Calculated properties

Calculations on the (110) facet of GeSiO<sub>4</sub> in C222<sub>1</sub>, #20 (5.0 Å slab) with revTPSS yield an electron affinity of 3.94 eV.